At the r2SCAN level, Al2IrLa in Cmcm, #63 shows a bulk modulus of 86 GPa.
According to r2SCAN, CoSmSb2 in P4/nmm, #129 has a bulk modulus of 76 GPa.